First-principles data

| compound | case | theory | remark | result |
|---|---|---|---|---|
| bare tungsten(110) | reaction MoO2(acac)2 → C10H13MoO6* + H* (by C-H scission; MoO2(acac)2 = bis(acetylacetonato)dioxomolybdenum) at a full inhibitor layer of aniline (bound by aniline → C6H6N* + ½ H2; 2.7 per nm²), less one molecule per cell,, cell footprint 1.48 nm² | r²SCAN+rVV10 | - | reacting C-H distance at the transition state 1.43 Å; reacting H-W distance at the transition state 1.87 Å; reacting C-W distance at the transition state 2.38 Å |
| bare Cu(111) | reaction HfCp(NMe2)3 → C11H22HfN3* + H* (by C-H scission; HfCp(NMe2)3 = (cyclopentadienyl)tris(dimethylamido)hafnium) at a full inhibitor layer of (dimethylamino)dimethyl(octyl)silane (bound by SiMe2(nOct)(NMe2) → SiC12H28N* + ½ H2; 1.3 per nm²), 1.48 nm² cell | r²SCAN+rVV10 | the inhibitors move aside, over an unknown barrier | reacting C-H distance at the transition state 1.99 Å; reacting H-Cu distance at the transition state 1.75 Å; reacting C-Cu distance at the transition state 3.44 Å |